Q: What does DFT-r2SCAN give for Sc₂Ru₅B₂Sb [P4/mbm, tetragonal]?
A: The mean Bader charge (Sc) is 1.61 e, the mean Bader charge (Ru) is -0.56 e, the mean Bader charge (B) is -0.32 e and the mean Bader charge (Sb) is 0.23 e.

Task: estimate the DFT-r2SCAN result for Sc₂RuGa [P4/mmm, tetragonal].
Answer: electrons per atom (filled shells, Ga 4p) 2.5 and band centre from the Fermi level (filled shells, Ga 4p) -2.36 eV

Q: What does DFT-r2SCAN give for Zr4GaC3 [P63/mmc]?
A: The interband ε2 (3 eV) is 11 and the interband ε2 (5 eV) is 9.2.

Task: estimate the r2SCAN+rVV10 result for NH₄LiPO₃F [P2₁/c, monoclinic].
Answer: electron mass (at 25° from the normal to the bc plane) 0.52 m_e, electron mass (along b) 0.53 m_e and electron mass (at 4° from [10−1]) 0.54 m_e

Q: What does DFT-HSE06 give for Sr₂Al₃O₆F [P1̄, triclinic]?
A: The calculated band gap is 6.2 eV.

Q: What does DFT-HSE06 give for TlAuPuSe₃ [Cmcm, orthorhombic]?
A: The calculated least direct gap is 0.67 eV.

Task: estimate the DFT-r2SCAN result for Mg3HfCu8 [P3m1].
Answer: formation energy -0.1 eV/atom

Q: What does r2SCAN shifted to the HSE06 gap give for MnPS3 [P21/c]?
A: The refractive index at long wavelengths is 2.41, the electronic permittivity is 5.81, the refractive index at 589 nm is 2.53, the birefringence at long wavelengths is 0.138, the birefringence at 589 nm is 0.152 and the Abbe number is 15.

Task: estimate the DFT-r2SCAN result for Tl₄UO₂(PO₄)₂ [P4₂/nmc, tetragonal].
Answer: energy above hull 0.0 meV/atom, cohesive energy 5.06 eV/atom, density 7.11 g/cm³ and formation energy with spin-orbit coupling -2.143 eV/atom

Task: estimate the DFT-r2SCAN result for Hf2Ti3Ir [P63/mmc].
Answer: formation energy -0.4 eV/atom

Q: What does DFT-r2SCAN give for rock-salt ScO?
A: The electrons per atom (filled shells, Sc 3d) is 1.7, the band centre from the Fermi level (filled shells, Sc 3d) is -3.98 eV, the electrons per atom (filled shells, O 2p) is 5.0 and the band centre from the Fermi level (filled shells, O 2p) is -7.47 eV.

Task: estimate the DFT-r2SCAN result for Ni12Pd2Ge7 [P-6].
Answer: states at the Fermi level 0.33 per eV per atom

Task: estimate the DFT-HSE06 result for AgCoO₂ [P6₃/mmc, hexagonal].
Answer: calculated least direct gap 3.52 eV and calculated band gap with spin-orbit coupling 2.74 eV

Task: estimate the r2SCAN+rVV10 result for PdZrTe₂ [P3m1, trigonal].
Answer: mean Bader charge (Pd) -0.75 e, mean Bader charge (Zr) 1.78 e and mean Bader charge (Te) -0.52 e

Task: estimate the r2SCAN+rVV10 result for defect chalcopyrite ZnIn₂Se₄.
Answer: electron effective mass 0.15 m_e

Task: estimate the DFT-r2SCAN result for Rh₂CoSn [I4/mmm, tetragonal].
Answer: electrons per atom (filled shells, Sn 5p) 2.7 and band centre from the Fermi level (filled shells, Sn 5p) -4.59 eV

Q: What does DFT-r2SCAN give for Sc₆Pt₅Al [P2/m, monoclinic]?
A: The absorption of a small sphere in water (400 to 700 nm) is 25 μm²/μm³ and the absorption of a small sphere in water (700 to 1350 nm) is 6.8 μm²/μm³.

Q: What does r2SCAN+U give for La₃Co₂O₉ [Cc, monoclinic]?
A: The nearest neighbours (Co–O) is 1.71 Å and the nearest neighbours (La–O) is 2.57 Å.

Q: What does DFT-r2SCAN give for Y3Ir2In4 [P-6]?
A: The absorption of a small sphere in water (400 to 700 nm) is 14 μm²/μm³ and the absorption of a small sphere in water (700 to 1350 nm) is 6.7 μm²/μm³.

Task: estimate the DFT-r2SCAN result for CaPtAuGe2 [P4/nmm].
Answer: unscreened plasma energy of free electrons 5.34 eV, least unscreened plasma energy over polarisations 4.51 eV, lowest plasmon 13.71 eV, plasmonic quality −ε1/ε2 at 633 nm 0.47, sunlight absorbed by an opaque piece 37 % and daylight through a 10 nm film 35 %

Task: estimate the DFT-r2SCAN result for VPt₆In [P4/mmm, tetragonal].
Answer: mean Bader basin volume (V) 9.0 Å³, mean Bader basin volume (Pt) 17.0 Å³ and mean Bader basin volume (In) 12.9 Å³

Q: What does r2SCAN+U give for CuTiF₆ [C2/c, monoclinic]?
A: The mean Bader charge (Cu) is 1.53 e, the mean Bader charge (Ti) is 2.60 e and the mean Bader charge (F) is -0.69 e.

Q: What does DFT-r2SCAN give for LaAg₂In₂ [I4/mmm, tetragonal]?
A: The mean Bader basin volume (La) is 25.8 Å³, the mean Bader basin volume (Ag) is 23.8 Å³ and the mean Bader basin volume (In) is 25.1 Å³.

Task: estimate the DFT-r2SCAN result for Pd₅SnBi [P4/mmm, tetragonal].
Answer: plasma frequency 4.16 eV, rms Fermi velocity 5.34 ×10⁵ m/s, resistivity times mean free path 16.2 ×10⁻¹⁶ Ω m², lowest plasma frequency 4.15 eV, highest plasma frequency 4.18 eV and resistivity times mean free path along best axis 15.9 ×10⁻¹⁶ Ω m²